Simulation summary

When ScTiZn2 (Fm-3m, no. 225) is calculated with DFT (r2SCAN), the reflectivity at 450 nm is 49 %, the reflectivity at 550 nm is 42 %, the reflectivity at 633 nm is 50 % and the reflectivity at 650 nm is 52 %.
When Sr3ZnIn2 (Cmmm, no. 65) is calculated with DFT (r2SCAN), the reflectivity at 450 nm is 59 %, the reflectivity at 550 nm is 61 %, the reflectivity at 633 nm is 61 % and the reflectivity at 650 nm is 62 %.
When Y5MgAu6 (Immm, no. 71) is calculated with DFT (r2SCAN), the reflectivity at 450 nm is 35 %, the reflectivity at 550 nm is 42 %, the reflectivity at 633 nm is 57 % and the reflectivity at 650 nm is 60 %.
When Mg5RhAg (P4/mmm, no. 123) is calculated with DFT (r2SCAN), the reflectivity at 450 nm is 65 %, the reflectivity at 550 nm is 63 %, the reflectivity at 633 nm is 72 % and the reflectivity at 650 nm is 73 %.
When Y3Ru2Ge3 (Cmcm) is calculated with DFT (r2SCAN), the reflectivity at 450 nm is 43 %, the reflectivity at 550 nm is 43 %, the reflectivity at 633 nm is 44 % and the reflectivity at 650 nm is 44 %.
When Zr2Fe3Rh (P63/mmc, no. 194) is calculated with DFT (r2SCAN), the reflectivity at 450 nm is 60 %, the reflectivity at 550 nm is 60 %, the reflectivity at 633 nm is 61 % and the reflectivity at 650 nm is 61 %.
When Sc2Ti3Zn2 (R3m) is calculated with DFT (r2SCAN), the reflectivity at 450 nm is 54 %, the reflectivity at 550 nm is 56 %, the reflectivity at 633 nm is 54 % and the reflectivity at 650 nm is 55 %.
When LaMgIrO6 (P312, no. 149) is calculated with DFT (r2SCAN), the reflectivity at 450 nm is 39 %, the reflectivity at 550 nm is 40 %, the reflectivity at 633 nm is 31 % and the reflectivity at 650 nm is 30 %.
We ran r²SCAN+rVV10 on AmScSb (P4/nmm, no. 129) and found that its reflectivity at 450 nm is 35 %, its reflectivity at 550 nm is 30 %, its reflectivity at 633 nm is 34 % and its reflectivity at 650 nm is 35 %.
We ran DFT (r2SCAN) on ScPtAg2 (I4/mmm, no. 139) and found that its reflectivity at 450 nm is 51 %, its reflectivity at 550 nm is 49 %, its reflectivity at 633 nm is 50 % and its reflectivity at 650 nm is 50 %.
We ran DFT (r2SCAN) on YSc3Se4 (Cmmm) and found that its reflectivity at 450 nm is 8 %, its reflectivity at 550 nm is 39 %, its reflectivity at 633 nm is 63 % and its reflectivity at 650 nm is 67 %.
We ran DFT (r2SCAN) on Zr2TaZn (P4/mmm, no. 123) and found that its reflectivity at 450 nm is 53 %, its reflectivity at 550 nm is 49 %, its reflectivity at 633 nm is 47 % and its reflectivity at 650 nm is 48 %.
We ran DFT (r2SCAN) on BaGa2Al2 (I4/mmm, no. 139) and found that its reflectivity at 450 nm is 62 %, its reflectivity at 550 nm is 61 %, its reflectivity at 633 nm is 58 % and its reflectivity at 650 nm is 57 %.
When Hf4NiN2 (Cmcm, no. 63) is calculated with DFT (r2SCAN), the reflectivity at 450 nm is 41 %, the reflectivity at 550 nm is 43 %, the reflectivity at 633 nm is 45 % and the reflectivity at 650 nm is 46 %.
When Mg2InSn3 (P4/mmm, no. 123) is calculated with DFT (r2SCAN), the reflectivity at 450 nm is 82 %, the reflectivity at 550 nm is 85 %, the reflectivity at 633 nm is 84 % and the reflectivity at 650 nm is 83 %.
We ran DFT (r2SCAN) on Mg2IrAu (P4/mmm) and found that its reflectivity at 450 nm is 53 %, its reflectivity at 550 nm is 65 %, its reflectivity at 633 nm is 73 % and its reflectivity at 650 nm is 73 %.